Compound, Symmetry, Functional, Remark, Result, experiment
rhombohedral GeTe, -, HSE06, -, computed lowest direct bandgap 0.97 eV, -
orthorhombic LiSiB₆, "Cmce, no. 64", HSE06, -, computed lowest direct bandgap 2.89 eV, -
VWN2, Pbcm, HSE06, -, computed lowest direct bandgap 1.23 eV, -
rhombohedral ordered Cd₀.₅Zn₀.₅Te, "R3m, no. 160", HSE06, -, computed lowest direct bandgap 1.60 eV; density 5.60 g/cm^3; energy relative to competing phases 20 meV per atom, -
orthorhombic CdCs₂GeTe₄, "Pca2₁, no. 29", HSE06, -, computed lowest direct bandgap 1.83 eV, -
triclinic Ti₂Ni₂NdLa₃O₁₂, "P1̄, no. 2", r2SCAN+U, 4f levels left out, computed lowest direct bandgap 2.44 eV, -
monoclinic AlAu₂CoO₄, "P2/m, no. 10", HSE06, -, computed lowest direct bandgap 2.06 eV; computed band gap including spin-orbit coupling 1.23 eV, -
cubic AcKTe₂, "Fd3̄m, no. 227", HSE06, -, computed lowest direct bandgap 2.41 eV; computed band gap including spin-orbit coupling 2.12 eV, -
fluorite-type HgF₂, -, HSE06, -, computed lowest direct bandgap 2.90 eV, -
orthorhombic Cu₂CaO₄, "Pbcm, no. 57", r2SCAN+U, -, computed lowest direct bandgap 1.09 eV, -
orthorhombic SnBaGeSbAs, "Pmm2, no. 25", HSE06, -, computed lowest direct bandgap 0.44 eV; density 5.52 g/cm^3; energy relative to competing phases 48 meV per atom, -
tetragonal In₂CdGeP₄, "I4̄2m, no. 121", HSE06, -, computed lowest direct bandgap 1.52 eV; density 4.64 g/cm^3, -
cubic Sn₃As₄, "P4̄3m, no. 215", HSE06, -, computed lowest direct bandgap 1.12 eV; density 5.55 g/cm^3; energy relative to competing phases 10 meV per atom, -
tetragonal RhNaGeO₄, "P4₁22, no. 91", HSE06, -, computed lowest direct bandgap 3.87 eV, -
monoclinic Cd₃HgGeTe₆, "C2, no. 5", HSE06, -, computed lowest direct bandgap 1.36 eV; computed band gap including spin-orbit coupling 1.08 eV; density 5.89 g/cm^3; energy relative to competing phases 19 meV per atom, -
monoclinic Hg₄K₃RbSb₄Te₁₀Se₂, "Pm, no. 6", r2SCANh, -, computed lowest direct bandgap 1.55 eV; density 5.33 g/cm^3; energy relative to competing phases 14 meV per atom, -
cubic perovskite BaSiO₃, -, r2SCAN0, -, computed lowest direct bandgap 4.70 eV; computed band gap including spin-orbit coupling 4.58 eV; density 6.65 g/cm^3; energy relative to competing phases 541 meV per atom, BaSiO3 (P212121): density 4.4 g/cm³
monoclinic CuBiO₂, "P2₁/m, no. 11", HSE06, -, computed lowest direct bandgap 2.22 eV; computed band gap including spin-orbit coupling 1.75 eV, -
antifluorite Mg2Ge, Fm-3m, HSE06, -, computed lowest direct bandgap 1.75 eV, "smallest direct gap 1.64 eV (antifluorite, E0 transition at k = 0, tentative assignment, electroreflectance)"
CdGa2SnP4, P-42m, r2SCAN, -, computed lowest direct bandgap 0.77 eV, -
rhombohedral MgYNaTeSe₂, "R3m, no. 160", HSE06, -, computed lowest direct bandgap 2.44 eV, -
orthorhombic GeSb₄Te₆I₂, "C222₁, no. 20", HSE06, -, computed lowest direct bandgap 0.63 eV; computed band gap including spin-orbit coupling 0.50 eV, -
wurtzite CoO, -, HSE06, -, computed lowest direct bandgap 2.25 eV, -
Cs7O2I3, Cmmm, HSE06, -, computed lowest direct bandgap 1.98 eV; computed band gap including spin-orbit coupling 1.98 eV, -
monoclinic WDy₆O₁₂, "P2₁/c, no. 14", HSE06, 4f levels left out, computed lowest direct bandgap 4.33 eV, -
cubic SiTe, "P2₁3, no. 198", HSE06, -, computed lowest direct bandgap 0.59 eV, -
Au2S, Pn-3m, HSE06, -, computed lowest direct bandgap 2.81 eV, -
orthorhombic ZnMgGeO₄, "Imma, no. 74", HSE06, -, computed lowest direct bandgap 4.05 eV; computed band gap including spin-orbit coupling 4.05 eV; density 5.27 g/cm^3; energy relative to competing phases 43 meV per atom, -
orthorhombic HgCa₂AsP, "Cmc2₁, no. 36", HSE06, -, computed lowest direct bandgap 1.03 eV, -
rhombohedral MgTeS₃, "R3c, no. 161", HSE06, -, computed lowest direct bandgap 1.46 eV; computed band gap including spin-orbit coupling 1.18 eV, -
orthorhombic SnZrO₄, "Cmmm, no. 65", HSE06, -, computed lowest direct bandgap 3.90 eV; computed band gap including spin-orbit coupling 3.90 eV, -
orthorhombic Mg₂CuO₃, "Immm, no. 71", r2SCAN+U, -, computed lowest direct bandgap 1.33 eV, -